First-principles data

Calculations on the reaction GaCl3(g) → GaCl2* + Cl* (dissociative adsorption) at two neighbouring atoms of a step's edge (bare Si and bare Si) on Si(001)-(2×1) with SB steps lacking rebonded edge atoms and H passivation away from the reaction site (lateral cell area of 4.73 nm²) with r²SCAN+rVV10 (remark: the saddle covers only a later part of the step) yield a zero-point-energy correction to the energy barrier from the initial state of the path of 0.00 eV and a ZPE contribution to the saddle-point energy relative to the separated reactants of 0.04 eV.